Simulation summary

r2SCAN meta-GGA predicts that Ba$_4$Sb$_2$O in I4mm has a maximum thickness-extensional electromechanical coupling coefficient k_t² of 5.4 %, a maximum d$_{33}$ over all orientations of 16.0 pC/N, an e$_{33}$,max of 0.71 C/m², a maximum longitudinal piezoelectric voltage coefficient of 92.1 mV m/N, a hydrostatic piezoelectric charge coefficient of 8.4 pC/N and a max. piezoelectric d$_{shear}$ over all cuts of 14.0 pC/N. r2SCAN meta-GGA gives Ba3Ti2O7 in Fmm2 a maximum thickness-extensional electromechanical coupling coefficient k_t² of 33.1 %, a maximum d$_{33}$ over all orientations of 62.6 pC/N, a highest effective piezoelectric constant e$_{33}$ along any direction of 4.78 C/m², a maximum longitudinal piezoelectric voltage coefficient of 93.7 mV m/N, a hydrostatic piezoelectric charge coefficient of 25.7 pC/N and a max. piezoelectric d$_{shear}$ over all cuts of 134.7 pC/N.